First-principles data

pre-reaction complex of the gas-phase ligand exchange TiHCl$_{3}$ + BH$_{3}$ → TiH$_{2}$Cl$_{2}$ + BH$_{2}$Cl, 2S+1 = 1 by ωB97X-D3(BJ) → Mayer bond order for the additional inter-reactant H-B bond 0.67, Hirshfeld partial charge summed over the first reactant's atoms 0.08 e